Simulation summary

Calculations on a substitutional Cr impurity at the In site in bixbyite In$_2$O$_3$ (indium site having 6 oxygen neighbours, mean distance 2.19 Å, excess of spin-up over spin-down worth 1 μB at charge +2 and 2 μB at charge +1) with DD-r2SCAN yield a mass-weighted displacement ΔQ between the charge states (+2/+1) of 2.83 amu^½ Å and a largest displacement of an atom between the charge states (+2/+1) of 0.25 Å.
Calculations on a substitutional Mn impurity at the Hf site in m-HfO$_2$ (total spin moment of 4 μB in the -1 charge state and 5 μB in the -2 charge state) with DD-r2SCAN yield a mass-weighted displacement ΔQ between the charge states (-1/-2) of 2.84 amu^½ Å and a largest displacement of an atom between the charge states (-1/-2) of 0.24 Å.
With DD-r2SCAN, we obtain for As on Si's site next to a vacancy of O in alpha-quartz SiO2 in P3221 (net spin 1 μB at charge +2 and 0 μB at charge +1, in a metastable form at charge +1) (remark: it has rearranged away from the named sites; an unsure charge correction) a mass-weighted displacement ΔQ between the charge states (+2/+1) of 2.84 amu^½ Å and a largest displacement of an atom between the charge states (+2/+1) of 0.18 Å.
With HSE06, we obtain for a substitutional Cu impurity at the Hf site in ordered Hf$_{0.5}$Zr$_{0.5}$O$_2$ in Pc (total spin moment of 2 μB in the -1 charge state and 1 μB in the -2 charge state) a mass-weighted displacement ΔQ between the charge states (-1/-2) of 1.94 amu^½ Å and a largest displacement of an atom between the charge states (-1/-2) of 0.23 Å.